Simulation summary

Re3As7 (Im-3m), dilute Cu solute
functional: r²SCAN
remark: it replaces As; with a chemical potential of 0.0 eV for the replaced atom
solution enthalpy referenced to the pure solute element: -1.20 eV